Computed values

* the intermediate in the aqueous cleavage of the Ge-Si bond of GeH2(SiH3)-SiH3 (a cluster model of SiGe) by water (helped by ethylenediamine), 3 further explicit waters, etchant at 1 mol/L, direct path with no adduct; at this point: with the bond broken and a new group on the center: B3LYP-D4/C-PCM Ge–Si distance to the leaving group 4.217 angstrom, new-bond length d(Ge–O) 1.837 angstrom, ∠(new ligand–central atom–leaving group) 47 deg
* diamond cubic Si [Fd-3m, #227], substitutional B impurity adjacent to an interstitial O atom, charge -1, C1 but nearly Cs symmetry, local vibrational mode: the 3rd highest of 5: PBEsol at r2SCAN's lattice harmonic vibrational frequency (64-site supercell, single k-point) 645 1/cm
* pristine Mo(110), surface Mo atom (bonded to 10 Mo, and to C of the adsorbate; level with the adsorbate-free surface's top heavy atom; one of 4 alike) beside reacted HfCp2Me2 (split into C11H13Hf (on Mo) and CH3 (on Mo)), surface concentration Γ = 0.89 nm⁻²: r2SCAN+rVV10 (remark: other products may be lower) min. Mo-Mo bond distance 2.65 angstrom, maximum Mo–Mo bond length 3.14 angstrom, molybdenum–carbon bond distance to the adsorbate 2.43 angstrom
* gaseous IrO(OH)2, name: dihydroxooxoiridium: binary-encounter-Bethe (BEB) theory on Hartree-Fock orbitals with an ωB97M-V threshold (remark: not checked against measurements; Hartree-Fock's electronic state may differ from DFT's) Maxwellian electron-impact ionization rate coefficient at T_e = 2 eV 1.2e-16 m³/s, Maxwellian electron-impact ionization rate coefficient at T_e = 3 eV 1.2e-15 m³/s, Maxwellian electron-impact ionization rate coefficient at T_e = 5 eV 8.8e-15 m³/s, Maxwellian electron-impact ionization rate coefficient at T_e = 10 eV 5.3e-14 m³/s